DFT results

According to optB88-vdW//rev-vdW-DF2, the dissociation of adsorbed RuO4 into adsorbed RuO3 and O on H-precovered Ru(0001) (7.9 H atoms per nm²) (lateral cell area: 1.02 nm²) (remark: the same calculation in rev-vdW-DF2 missed its lab check on clean surfaces' barriers; no saddle, as the path falls straight to the products; the top lies below the separated reactants or products) has an E_max of the proposed path vs. gas-phase reactant of -4.41 eV.